compound  space group  system  measured  method  formation energy per atom [eV/atom]
rhombohedral Ag7PO4Te2  R3  -  -  HSE06  -0.7
SrNi2Sb2  I4/mmm  -  -  r2SCAN+rVV10  -0.6
orthorhombic CsGeI3  Cmc21  -  -  r2SCAN+rVV10  -0.9
Y3IrI3  P63/mcm  -  -  r2SCAN+rVV10  -1.1
trigonal Ba2SeCl2  P-3m1  -  -  r2SCAN+rVV10  -2.7
CaLa3Sb2  I4mm  -  -  r2SCAN  -1.0
monoclinic MoLi2O4  C2/c  -  MoLi2O4 (R-3): formation enthalpy -363.36 kcal/mol, or -2.251 eV/atom (298 K)  r2SCAN+rVV10  -2.3
β-CuI  P-3m1  -  CuI (marshite, F-43m): formation enthalpy -67.8 kJ/mol (298 K)  HSE06  -0.4
rhombohedral MnLiIO6  R3  -  -  r2SCAN+U  -1.1
tetragonal InTlSe2  -  -  -  r2SCAN+rVV10  -0.7
monoclinic Na3BO3  P21/c  -  -  r2SCAN  -2.1
WC-type OsB  -  -  -  HSE06  -0.3
cubic VMnLi4O8  F-43m  -  -  r2SCAN  -2.1
tetragonal TlNaO  I4/m  -  -  r2SCAN+rVV10  -1.0
orthorhombic AuAc  Cmcm  -  -  r2SCAN  -0.9
rhombohedral Y2S3  R-3c  no spin  Y2S3 (P21/m): formation enthalpy -1180 kJ/mol, or -2.446 eV/atom (298 K)  r2SCAN+rVV10  -2.4